Calculated properties

[r²SCAN+rVV10] RbP₂N₃S (space group Pma2): magnetization M = 0.00 μB/atom
[r²SCAN] Na₄Al₃Si₃O₁₃ (space group C2) (remark: the magnetic order is undecided): magnetization M = 0.04 μB/atom
[r²SCAN] ScTiRh₂ intermetallic (space group I4/mmm): magnetization M = 0.00 μB/atom
[r²SCAN+rVV10] PdSnI6 (space group R3): magnetization M = 0.00 μB/atom
[PBE] La₂MgO₂Se₂ (space group P4₂/nmc): magnetization M = 0.00 μB/atom
[r²SCAN] TmOF (space group R-3m) (remark: 4f moments left out): magnetization M = 0.00 μB/atom
[r²SCAN] BaSF (space group C2/m): magnetization M = 0.00 μB/atom
[PBE] calcium osmium nitride Ca₅Os₂N₆ (space group I4/mmm): magnetization M = 0.00 μB/atom
[r²SCAN+rVV10] Tl3Cu3Ta2S8 (space group C2): magnetization M = 0.00 μB/atom
[r²SCAN+rVV10] cesium silver iron chloride Cs₂AgFeCl₆ (space group Fm3̄m): magnetization M = 0.00 μB/atom
[r²SCAN] cesium iron chromium sulfide Cs₂FeCrS₄ (space group Imm2) (remark: the magnetic order is undecided): magnetization M = 0.00 μB/atom
[r²SCAN] NiPd₂Zn intermetallic (space group P4/mmm): magnetization M = 0.00 μB/atom
[r²SCAN] lithium vanadium oxide LiV₂O₄ (space group C2/m): magnetization M = 0.00 μB/atom
[r²SCAN] Ba₃(BO₃)₂ (space group C2/c): magnetization M = 0.00 μB/atom
[r²SCAN] ZrMnGa₅ intermetallic (space group P4/mmm): magnetization M = 0.00 μB/atom
[PBE] irarsite (IrAsS) (space group P213): magnetization M = 0.00 μB/atom